crystal & case & theory & remark & result \\
\hline
TiN(100) with each replaced N exchanged for 3 F, 1.4 per nm², starting from the bare surface & recoil ejection of Ti from the surface, Ti pushed directly away from the surface along its normal, 4 Ti-N and 1 Ti-F bonds holding it, 2.04 Å beneath the uppermost atom, 0.71 nm² cell at 0 K & r²SCAN+rVV10 on r²SCAN geometries & not checked against measurements; the free atom's calculated spin isn't the real one's & energy to remove a neutral Ti atom to infinity without relaxation 8.68 eV \\
hydroxylated tetragonal SrTiO₃(001) surface with SrO termination in reconstructed form, carrying OH that bridge two Sr and lattice OH, after 0.8 OH per nm² were exchanged for F & 1.21 nm² supercell & r²SCAN+rVV10 & - & ⟨q_Bader⟩, added F, CN_Sr = 2 -0.85 e; mean F-Sr bond length for added F bonded to 2 Sr 2.451 Å \\
gaseous ZnEt2(thf) & name: diethyl(tetrahydrofuran)zinc & G0W0@ωB97X-D3(BJ)//ωB97X-D3(BJ) & not checked against measurements & IE of occupied level 8, numbered from the top with degenerate levels merged 12.9 eV; IE of occupied level 9, numbered from the top with degenerate levels merged 13.1 eV; IE of occupied level 10, numbered from the top with degenerate levels merged 13.9 eV; IE of occupied level 11, numbered from the top with degenerate levels merged 14.2 eV; IE of occupied level 12, numbered from the top with degenerate levels merged 14.3 eV; IE of occupied level 13, numbered from the top with degenerate levels merged 14.6 eV \\
hydroxylated (1̄11) face of monoclinic-phase HfO₂ with singly coordinated OH at 2.3 nm⁻² and bridging OH at 2.3 nm⁻² & band of the symmetric Mo-O stretch of O bonded to Hf and Mo (one mode per cell) at the reacting site before the step O-H* + O-MoO2Cl* → (O)2MoO2* + HCl (earlier: MoO2Cl2 binds at O-H and loses Cl as HCl), 1.3 nm² surface cell & DFT-PBEsol & not checked against measurements; other bonds also changed, which the equation doesn't show & IR band intensity per simulation cell (electric field along the surface normal) 50 km/mol \\
amorphous InZnO_x (In/Zn = 1/5) & O atom (neighbours Zn at 1.94 Å (which has 4 O), Zn at 2.02 Å (4 O), In at 2.11 Å (5 O), In at 2.31 Å (5 O); 2.4 Å from the defect) at an O vacancy (charge +2; the missing O was bonded to 2 In and 2 Zn; nearest metals Zn at 2.3 Å, Zn at 2.4 Å, In at 2.4 Å, In at 2.7 Å and Zn at 2.9 Å) & HSE06 on r²SCAN geometries & such values missed their lab check; a learned potential made the glass & C_Q (e²qQ/h) of ¹⁷O -1.68 MHz; asymmetry parameter η of the electric field gradient tensor 0.31 \\
Ni(CH₂CHCH)(a) → Ni(a) + CH₂CHCH(a) on the NiAl(100) surface terminated by Al & - & r²SCAN+rVV10//rev-vdW-DF2 & the same calculation in rev-vdW-DF2 missed its lab check & energy barrier for the surface reaction from the adsorbed initial state 0.66 eV \\
zircon-type ZrSiO₄ & F on the O site next to Al on the Si site, global-minimum configuration found for each charge state & DD-r²SCAN & the supercell may bias an open shell's anisotropy; not checked against measurements & lowest principal value of the force dipole tensor at defect charge q = +1, Fermi level at the top of the valence band (positive when it dilates the crystal) 4.7 eV; P2 (principal elastic dipole components ordered P1 ≤ P2 ≤ P3, positive = expansive), q = +1, EF = E_VBM 7.2 eV; highest elastic dipole principal value for the defect with charge +1, Fermi level at the top of the valence band (expansion positive) 13.0 eV \\
amorphous HfAl₂O₅ network & reaction Hf-O + HCl → Hf-Cl + H-O of one molecule with one Hf-O bond, at a 2.07 Å Hf–O bond taken as representative, attacked Hf coordinated to 7 O, leaving O to 1 Al and 2 Hf at angles of 109° and 114° to the bond, FS & r²SCAN+rVV10 & a learned potential made the glass; other bonds change too; the molecule falls apart with no barrier; the attacked bond doesn't fully break & Hf···O separation of the attacked centre and the leaving atom 2.38 Å; distance of the molecule's chlorine atom from the attacked hafnium atom 2.52 Å; d(Cl_molecule–H_transferred) 2.19 Å; separation between the departing oxygen and the hydrogen being transferred 0.97 Å \\
Ge(100)-(2×1) slab with one OH at the same end of every dimer in a row and one H at the opposite end & N atom (in C4H13N2Si; bonded to 2 C and Si; accepting an H bond from O) of the adsorbed product of the step O-H* + SiH(NMe2)3 → O-SiH(NMe2)2* + HNMe2, coverage 0.78 × 10¹⁴ cm⁻² & PBEsol ΔSCF on r²SCAN+rVV10 geometries & its lab check passed, but had no case like this; the product may have lower forms & N 1s core ionization energy (relative to the vacuum level of the surface with no adsorbate, calibrated using one experimental peak) 403.63 eV \\
reaction Si3H8* → SiH3SiH2* + SiH3* on Si-terminated CoSi2(111) precovered with 1.3 iPr-amd per nm² & 1.49 nm² cell, iPr-amd: N,N'-diisopropylacetamidinate & rev-vdW-DF2 & this method missed its lab check on clean surfaces' barriers; a lower path, on which other bonds change too, may exist; only an estimate, as no saddle converged & energy barrier for the surface reaction from the adsorbed initial state 0.67 eV; reverse activation energy relative to the separately adsorbed products 1.94 eV; transition-state energy referenced to the vapor-phase reactant 0.27 eV \\
gaseous SbCl2(OEt) & name: dichloro(ethoxo)antimony & binary-encounter-Bethe (BEB) theory on G0W0 levels//ωB97X-D3(BJ) & not checked against measurements & Maxwellian electron-impact ionization rate coefficient at Te = 2 eV 3.6e-16 m³/s; Maxwellian electron-impact ionization rate coefficient at Te = 3 eV 3.4e-15 m³/s; Maxwellian electron-impact ionization rate coefficient at Te = 5 eV 2.4e-14 m³/s; Maxwellian electron-impact ionization rate coefficient at Te = 10 eV 1.3e-13 m³/s \\
a-Ta₂O₅ with OH coverage of 4.7 nm⁻² & O atom (in C7H12HfNO; bonded to H and Hf, and to Ta of the surface) of the adsorbed product of the step O-Hf(C5H5)(NMe2)2* + H2O → O-Hf(C5H5)(NMe2)(OH)* + HNMe2 (earlier: HfCp(NMe2)3 binds at O-H and loses NMe2 as HNMe2), coverage 0.79 × 10¹⁴ cm⁻² & PBEsol ΔSCF on r²SCAN+rVV10 geometries & not checked against measurements; one small patch, and a learned potential made the glass; the surface is metastable, as it has a lower form; the product may have lower forms & O 1s XPS peak shift in binding energy, referenced to O with 2 bonded H neighbours in H₂O vapour -3.13 eV \\